PbCdAs2 (Amm2) by HSE06 (remark: doubtful: it includes the strain energy of another functional's geometry) => formation energy 0.00 eV atom⁻¹
Al4Cu2PtCo (P4mm) by PBEsol => bulk modulus K 156 GPa
infinite-layer NiSrO2 by PBEsol => electronic density of states near the Fermi level (within about 0.2 eV) 0.703 states/eV per atom, average Fermi velocity 2.367 10⁵ m/s, near-EF spin polarization -59.41 %, G_VRH 72.59 GPa, E_Hill 183.5 GPa, elastic constant C11 251.4 GPa
UBa2P2O10 (C2/m), (100) in-plane biaxial strain of +2.25% by DD-PBE0 => calculated VBM–CBM gap 6.28 eV
Ta2ScLuO8 (P2) by HSE06 => calculated VBM–CBM gap 5.79 eV
NbZrMoN2 (R3m), keeping the HfZrNbN2 lattice by PBEsol+DMFT => largest persistent d-electron local moment in the paramagnet 0.171 μ_B, largest instantaneous d-electron local moment 1.806 μ_B, m*/m_band 1.145
cubic perovskite LaScO3 (Pm-3m) by r2SCAN => min. optical phonon freq. at Γ (imag. as negative) -147.9 cm⁻¹
Sn6H18F2N2Pd (C2/m), P = 1.5 GPa by HSE06 => calculated lowest direct bandgap 3.321 eV